{"formula": "a-InGaZnO4 at a low density of 4.75 g/cm³", "case": "O atom (neighbours Ga at 1.76 Å (which has 4 O), Zn at 1.96 Å (3 O), Zn at 1.97 Å (3 O); 2.61 Å from the defect) at an O vacancy holding two H (charge 0; as two H on metals; the missing O was bonded to 1 In and 3 Zn; nearest metals Zn at 1.9 Å, In at 2.0 Å, Zn at 2.1 Å, Zn at 2.9 Å and Zn at 3.1 Å)", "xc": "LAK ΔSCF on r2SCAN geometries", "remark": "not checked against measurements; a learned potential made the glass", "core-level O 1s binding-energy shift (relative to its element's mean in the defect-free film) [eV]": -0.58}
{"formula": "dehydrated a-SiO2 (strained, exposed Si sites, 1.4 free OH nm⁻²)", "case": "O atom (bonded to H and C; donating an H bond to O) of intact adsorbed EtCOOH, coverage 0.69 per nm²", "xc": "PBEsol ΔSCF on r2SCAN+rVV10 geometries", "remark": "not checked against measurements; one small patch, and a learned potential made the glass; the surface is metastable, as it has a lower form; at best metastable, as a reacted form is lower", "core-level O 1s binding-energy shift (relative to O bonded to H and C in gaseous EtCOOH) [eV]": -0.21}